Computed values

crystal & symmetry & system & functional & remark & result \\
\hline
Ge2STe & Cm & (010) surface, 12.1 Å film & PBEsol & - & electron affinity 4.14 eV \\
AlGaN$_7$Sc$_4$Y & Cm, No. 8 & - & PBEsol & - & theoretical band gap 0.31 eV \\
rock-salt FRb(001) & - & 17.2 Å thick film & PBE & - & surface energy 0.15 J/m² \\
F$_{10}$MgV$_2$Zn & C2, No. 5 & - & HSE06 & doubtful: it includes the strain energy of another functional's geometry & energy of mixing from MgVF5 and ZnVF5 in the C2/c structure -0.207 meV/atom \\
ordered GaP$_{0.6}$As$_{0.4}$(11$\bar{2}$0) & R3m, No. 160 & 7.9 Å thick film & r²SCAN+D4 & - & electron affinity 4.00 eV \\
alpha-quartz BeF$_2$(0001) & - & 7.0 Å thick film & r2SCAN & - & ionization energy 10.19 eV \\
MnPd$_2$ & Pnma, No. 62 & substitutional titanium impurity at the manganese site, 1/8 substitution & PBEsol & - & density of states within about 0.4 eV of the Fermi level 0.530 states/eV per atom; spin polarisation near the Fermi level -2.30 %; net spin moment of the cell 4.214 μB; largest spin moment on one atom 3.775 μB \\
HfO$_4$Si(010) & Cmmm, No. 65 & 13.0 Å thick film & PET-OMat-S+D3(BJ) (machine-learned potential) & - & surface energy 1.53 J/m² \\